Computed values

With the Bethe-Salpeter equation for an X-ray absorption spectrum (on r2SCAN's bands), we obtain for olivine-type MgAl2S4 (remark: at one of S's 3 sites) a BSE absorption cross-section at the first S K-edge peak of 0.19 Mb.

Calculations on Bi4MgS7 [No. 8] with the Bethe-Salpeter equation for an X-ray absorption spectrum (on r2SCAN's bands) (remark: at one of S's 7 sites) yield a BSE absorption cross-section at the first S K-edge peak of 0.35 Mb.